| Crystal | Space group | System | Method | Ionization potential [eV] |
|---|---|---|---|---|
| ZrTiO4 | Pc | (010) surface, 9.8 Å film | DFT (LDA) | 7.91 |
| MgNiO2 | R-3m | (10-10) surface, 3.5 Å film | PBEsol+U | 5.20 |